Calculated properties

| Formula | Case | Method | Remark | Result |
|---|---|---|---|---|
| N on C's site with added H near the interface of nitrided SiO2 on the polar faces of 4H-SiC | 6.4 Å into the 4H-SiC from interface 1, the Si face, (0001), of 4H-SiC against nitrided SiO2 | DFT-HSE06 | one site in one model; the passivant doesn't stay bonded at the defect; this method missed its lab check | isotropic 1H hyperfine parameter at the most spin-polarized atom in charge state +1 991.9 MHz |
| H_i at the Si₃N₄/GaN interface for both polarities of GaN | interface 2: Si₃N₄ on the (0001̄) N-terminated face of GaN, site 4.9 Å into the GaN, bonded to 1 N at q = +1, to 3 Ga at q = -1 | DFT-HSE06 | one site in one model; this method missed its lab check | isotropic 1H hyperfine parameter at the most spin-polarized atom in charge state 0 1189.6 MHz |